1. amorphous Al2O3 with 7.2 OH per nm², etch step *Al + *OH + HF(g) + NH3(g) → *Al-F + H2O(g) + NH3(g) (HF turning OH into H2O, with NH3 as the proton's relay), 1.11 nm² cell: rev-vdW-DF2//r²SCAN+rVV10 (remark: not checked against measurements; a barrierless path may exist; one patch of a glass that a learned potential made; the surface is metastable, as it has a lower form) reverse reaction barrier with an intermediate as the initial state 0.41 eV
2. bare Si0.5Ge0.5(100) in the p(2×2) buckled-dimer reconstruction, etch step COF2(g) → COF (on 1 Ge and 1 Si) + F (on 1 Si) (COF2 breaking its C-F bond), periodic slab with a lateral area of 1.22 nm²: HSE06-D3(BJ)//r²SCAN+rVV10 (remark: not checked against measurements; one random arrangement of the alloy; the path starts from an adduct; the saddle covers only a later part of the step; the saddle covers only part of the step) reverse barrier height 2.01 eV
3. bare Mo(110) facet, reaction WF6 → WF5* + F* (dissociative adsorption), 1.12 nm² slab cell: RPBE//r²SCAN+rVV10 (remark: r2SCAN+rVV10 missed its lab check on barriers; a barrierless path may exist; a higher saddle may lie on the way; other bonds change too; the saddle covers only a later part of the step; the saddle covers only part of the step) activation energy of the reverse reaction 1.19 eV
4. O(2×2)/Pt(111) with O at a quarter of a monolayer in fcc sites, reaction RuCp2 → C10H9Ru* + H* (dissociative adsorption), 1.07 nm² slab cell: r²SCAN+rVV10 (remark: this method missed its lab check on barriers; a higher saddle may lie on the way; its electronic state is in doubt; the saddle covers only a later part of the step; the saddle covers only part of the step) activation energy of the reverse reaction 0.13 eV
5. Si• with Ge, O and Si back bonds near the interface of HfO2/SiO2 on Si0.5Ge0.5(001) coherently strained to Si, 0.4 Å into the Si0.5Ge0.5 from interface 4, the lower (001) face of Si0.5Ge0.5 against SiO2, total charge 0, reaction: among the atoms of Si• + HF, a step that breaks Hf-F and forms Si-F: r²SCAN+rVV10 (remark: one path at one site in one model; a more direct path may be much lower; the products have a lower arrangement; not checked against measurements) reverse reaction barrier 0.80 eV
6. (100) crystal face of the δ form of ZnCl2, ligand transfer Cl* + Al(CH3)3 → CH3* + AlCl(CH3)2, which hands CH3 to a top Zn atom (originally bonded to 4 Cl), lateral cell area of 1.82 nm²: rev-vdW-DF2//r²SCAN+rVV10 (remark: r2SCAN+rVV10 missed its lab check on barriers) reverse activation energy from the adsorbed products 0.06 eV
7. Ge(100)(2×1)-Br, one Br atop each dimer atom, etch step F(g) → F (on its neighbour Ge), with none of the surface's bonds parted (the first reaction of F• near the Ge-Ge back bond of (*Ge)2GeBr2; once the site has reacted with 1 Br2), lateral cell area of 1.28 nm²: HSE06-D3(BJ)//r²SCAN+rVV10 (remark: this method missed its lab check on barriers; a barrierless path may exist; another bond may react more easily; includes the strain of a crowded layer; its electronic state is in doubt; one ligand starts as a bridge to another atom; semilocal DFT tends to lower or remove radicals' barriers; the etchant has already bound at the start; the saddle covers only part of the step; the saddle may be that of another motion) activation energy of the reverse reaction 0.21 eV
8. HfO2(001) (monoclinic phase, bare surface), etch step *HfBr2 + HBr(g) → *HfBr2-Br + H (on 1 O), where Br is shared with Hf (HBr splitting its H-Br bond; once the site has reacted with 2 HBr), lateral cell area of 1.06 nm²: ωB97M-V//r²SCAN+rVV10 (remark: not checked against measurements; other bonds change too; the product isn't quite the equation's; the surface is metastable, as it has a lower form) activation energy of the reverse reaction 1.29 eV
9. SiO2(101) (α-cristobalite, 4.9 single silanols/nm²), reaction Mg-O-H* + SiMe3(NMe2) → Mg-O-SiMe3* + HNMe2 (next cycle's ligand exchange; following O-H* + MgCp2 → O-Mg(C5H5)* + CpH and then O-Mg(C5H5)* + H2O → O-Mg(OH)* + CpH; the grafted Mg is bonded to two O and one OH of the surface), periodic cell with a 1.63 nm² cross section: r²SCAN+rVV10 (remark: this method missed its lab check on barriers; a higher saddle may lie on the way; other bonds change too; the reference surface relaxed to a lower form; the saddle covers only part of the step; the starting fragment isn't quite the equation's) reverse activation energy relative to the adsorbed products 1.22 eV, largest energy rise from any state to any later state along the reaction coordinate, including product desorption 0.98 eV
10. fluorine-terminated β-phase Ga2O3(010), terminal F 2.9 nm⁻², bridging F 8.7 nm⁻², etch step *GaF3 + HCl(g) → *GaF3-Cl + H (on 1 O), where Cl is shared with Ga (HCl splitting its H-Cl bond), periodic slab with a lateral area of 1.37 nm²: HSE06-D3(BJ)//r²SCAN+rVV10 (remark: not checked against measurements; other bonds change too; the product isn't quite the equation's; the surface is metastable, as it has a lower form) reverse barrier height 1.83 eV
11. hydroxylated bixbyite In2O3(111) (3.4 bridging OH nm⁻²), reaction O-H* + O-Sn(NMe2)3* → (O)2Sn(NMe2)2* + HNMe2 (later ligand exchange; following O-H* + Sn(NMe2)4 → O-Sn(NMe2)3* + HNMe2; the grafted Sn is bonded to one O of the surface), 1.78 nm² slab cell: r²SCAN+rVV10 (remark: this method missed its lab check on barriers; a higher saddle may lie on the way; the saddle covers only a later part of the step; the saddle covers only part of the step) reverse activation energy from the adsorbed products 0.01 eV
12. bare wurtzite ZnO(10-10), reaction Hf(NMe2)4 → Hf(NMe2)3* + NMe2* (dissociative adsorption), 1.34 nm² cell: r²SCAN+rVV10 (remark: this method missed its lab check on barriers; a higher saddle may lie on the way; crowded by its periodic images; the saddle covers only a later part of the step; the saddle covers only part of the step) activation energy of the reverse reaction 0.10 eV
13. gallium dangling bond back-bonded to three nitrogen atoms near the interface of SiO2 on polar GaN faces, 0.7 Å into the GaN from interface 1, the Ga face, (0001), of GaN against SiO2, total charge 0, reaction: among the atoms of Ga• + HF, a step that breaks N-Ga, Ga-F and O-H and forms Ga-H, Ga-F and Ga-O: DFT-HSE06 (remark: one path at one site in one model; a more direct path may be much lower; the climb out of an intermediate well exceeds this barrier; more than one step, with one saddle converged; not checked against measurements) reverse reaction barrier 0.57 eV
14. an O vacancy near the interface of SiO2 on Si0.75Ge0.25(001) strained to Si, 0.9 Å into the Si0.75Ge0.25 from interface 1, total charge 0, reaction: Si-Si + H2O → Si-OH + H-Si: RPBE (remark: one path at one site in one model; the bonds that change differ from those named; not checked against measurements) reverse reaction barrier 1.29 eV
15. Si(100)(2×1)-F, one F atop each dimer atom, etch step Br(g) → Br (on its neighbour Si), with the surface's Si-Si parted (the first reaction of Br• near the Si-Si dimer bond of (*Si)2(*SiF)SiF), lateral cell area of 1.18 nm²: r²SCAN+rVV10 (remark: this method missed its lab check on barriers; a barrierless path may exist; a lower path may exist; another bond may react more easily; its electronic state is in doubt; other bonds change too; semilocal DFT tends to lower or remove radicals' barriers; the etchant has already bound at the start; the path was followed in a higher electronic state; the saddle covers only part of the step; the saddle may be that of another motion) activation energy of the reverse reaction 0.28 eV
16. SnF4(001), ligand transfer F* + Sn(acac)2 → acac* + SnF(acac), which hands acac to a top Sn atom (originally bonded to 6 F), 1.65 nm² cell: rev-vdW-DF2//r²SCAN+rVV10 (remark: r2SCAN+rVV10 missed its lab check on barriers; a higher saddle may lie on the way; the saddle covers only a later part of the step; the saddle covers only part of the step) reverse activation energy from the adsorbed products 0.07 eV
17. GaAs(110) with one OH on each top Ga and one H on each top As, etch step *Ga + *AsH + HF(g) + NH3(g) → *Ga-F + *AsH-H + NH3(g) (HF splitting its H-F bond over Ga and AsH, with NH3 as the proton's relay), lateral cell area of 1.35 nm²: ωB97M-V//r²SCAN+rVV10 (remark: not checked against measurements; other bonds change too; the surface is metastable, as it has a lower form) reverse activation energy from the adsorbed products 0.39 eV
18. GaN(0001), with three Cl for every four top Ga atoms, etch step *GaCl2 + HCl(g) → *GaCl2-Cl + H (on 1 N), where Cl is shared with Ga and Ga (HCl splitting its H-Cl bond), 1.05 nm² cell: rev-vdW-DF2//r²SCAN+rVV10 (remark: not checked against measurements; a higher saddle may lie on the way; a lower path may exist; the polar slab has an unscreened field; the saddle covers only a later part of the step; the saddle covers only part of the step) activation energy of the reverse reaction 0.98 eV
19. •C≡Si3 defect near the interface of SiO2 on polar-face 4H-SiC in model 2, 0.8 Å into the 4H-SiC from interface 2, the C face, (000-1), of 4H-SiC against SiO2, total charge 0, reaction: C• + H2 → C-H + H: HISS (remark: one path at one site in one model; the same calculation in HSE06 missed its lab check) reverse reaction barrier 0.24 eV
20. a-Si3N4 (NH2 areal density = 4.3 nm⁻², NH areal density = 4.3 nm⁻²), etch step (*N)3Si(NH2) + HF(g) → (*N)2SiF(NH2) + *NH (HF breaking the Si-N back bond, with a neighbouring group of the surface as the proton's relay), surface Si with pre-reaction bonds to N of 1.72, 1.75, 1.77 and 1.77 Å, of which the 1.77 Å one breaks, lateral cell area 1.16 nm²: HSE06-D3(BJ)//r²SCAN+rVV10 (remark: r2SCAN+rVV10 missed its lab check on barriers; a barrierless path may exist; a higher saddle may lie on the way; its edge-sharing tetrahedra may be unusually reactive; one patch of a glass that a learned potential made; one site of one small amorphous model; the saddle covers only a later part of the step; the saddle covers only part of the step; the surface is metastable, as it has a lower form) reverse barrier height 2.29 eV
21. Si_2O≡Si dangling bond near the Si(001)/Al2O3 interface, 0.6 Å into the Si from interface 1, the upper (001) face of Si against Al2O3, total charge 0, reaction: Si• + H2S → Si-SH + H: HISS (remark: one path at one site in one model; the bonds that change differ from those named; the released atom ends up bonded, not free; only one step of a longer route, starting from an intermediate; not checked against measurements) reverse reaction barrier 0.35 eV
22. O vacancy near the interface between amorphous Al2O3 and monolayer WSe2, Al2O3 on top, 3.2 Å into the amorphous Al2O3 from interface 1, total charge +1, reaction: H in the O vacancy → the vacancy + H on a nearby anion: HSE06+D3(BJ) (remark: one path at one site in one model; an end point may not be fully relaxed; may include a change elsewhere in the stack; a higher saddle may be missing; the path dips below its end; not checked against measurements) reverse reaction barrier 0.60 eV
23. hydroxylated rutile SnO2(110), with 4.7 terminal OH and 4.7 bridging OH per nm², etch step *Sn + *OH + HBr(g) → *Sn-Br + H2O(g) (HBr turning OH into H2O), periodic slab with a lateral area of 1.29 nm²: RPBE//r²SCAN+rVV10 (remark: not checked against measurements; a higher saddle may lie on the way; a lower path may exist; sensitive to the slab's thickness; the saddle covers only a later part of the step; the saddle covers only part of the step) reverse activation energy relative to the adsorbed products 0.94 eV
24. InF3 (01-12), ligand transfer F* + Ga(NMe2)3 → NMe2* + GaF(NMe2)2, which hands NMe2 to a top In atom (originally bonded to 6 F), lateral cell area of 1.17 nm²: r²SCAN+rVV10 (remark: this method missed its lab check on barriers; a higher saddle may lie on the way; a lower path may exist; its electronic state is in doubt; the saddle may be that of another motion) reverse reaction barrier with an intermediate as the initial state 1.09 eV
25. an O vacancy near the interface of amorphous Hf0.5Zr0.5O2 on amorphous SiO2, 1.9 Å into the amorphous Hf0.5Zr0.5O2 from interface 1, total charge +1, reaction: H in the O vacancy → the vacancy + H on a nearby anion: DFT-r2SCAN (remark: one path at one site in one model; the products have a lower arrangement; not checked against measurements) reverse reaction barrier 0.35 eV, reaction energy 2.48 eV
26. O-vacancy defect near the Hf0.5Zr0.5O2(100) (orthorhombic)/Al2O3 (amorphous) interface, 0.8 Å into the orthorhombic Hf0.5Zr0.5O2 from interface 1, total charge 0, reaction: the O vacancy + H2 → 2 H on its cations: r²SCAN+rVV10 (remark: one path at one site in one model; the bonds that change differ from those named; a carrier stays in the bands, so the reacting atoms have another charge; not checked against measurements) reverse reaction barrier 0.56 eV
27. O vacancy near the interface of HfO2 on SiO2 on Si(110), 2.0 Å into the amorphous SiO2 from interface 3, the second interface of SiO2 with HfO2, total charge +1, reaction: H in the O vacancy → the vacancy + H on a nearby anion: DFT-r2SCAN (remark: one path at one site in one model; the products have a lower arrangement; not checked against measurements) reverse reaction barrier 0.34 eV, reaction energy 2.33 eV
28. θ-TaN(0001) with Ta termination, bare, etch step CH3Cl(g) → CH3 (on 3 Ta) + Cl (on 3 Ta) (CH3Cl breaking its C-Cl bond), lateral cell area of 0.89 nm²: r²SCAN+rVV10 (remark: not checked against measurements; the surface is metastable, as it has a lower form) activation energy of the reverse reaction 3.57 eV
29. regular In–O bond, near-interface, Al2O3 on In0.5Ga0.5As(001) with cation termination, 0.5 Å into the amorphous Al2O3 from interface 1, the upper cation-terminated (001) face of In0.5Ga0.5As against Al2O3, total charge 0, reaction: In-O + H2O → In-OH + H-O: DFT-HSE06 (remark: one path at one site in one model; the products have a lower arrangement; not checked against measurements) reverse reaction barrier 0.70 eV, reaction energy -0.22 eV
30. missing O atom near the interface of noncrystalline SiO2 with the β-Ga2O3(-201) surface, 0.4 Å into the amorphous SiO2 from interface 1, total charge +1, reaction: H in the O vacancy → the vacancy + H on a nearby anion: DFT-r2SCAN (remark: one path at one site in one model; an end point may not be fully relaxed; the climb out of an intermediate well exceeds this barrier; more than one step, with one saddle converged; the products have a lower arrangement; not checked against measurements) reverse reaction barrier 0.16 eV
31. regular Si-O bond near the interface of SiO2-covered polar Al0.25Ga0.75N faces, 1.4 Å into the amorphous SiO2 from interface 2, the N face, (000-1), of Al0.25Ga0.75N against SiO2, total charge 0, reaction: Si-O + H2 → Si-H + H-O: DFT-HSE06 (remark: one path at one site in one model; the bonds that change differ from those named; the products have a lower arrangement; not checked against measurements) reverse reaction barrier 1.25 eV
32. hydrogen-terminated Ge(001)-2×1 surface, reaction GeH4(g) + H* → GeH3* + H2(g) (exchange with a surface group; the molecule's Ge atom gives one of its own H atoms to the leaving group, and takes the surface's) at a surface Sn atom next to Ge, 2.56 nm² slab cell: ωB97M-V//r²SCAN+rVV10 with a CCSD(T) cluster correction (remark: not checked against measurements; the path's product lies well above the lowest) reverse activation energy from the adsorbed products 1.30 eV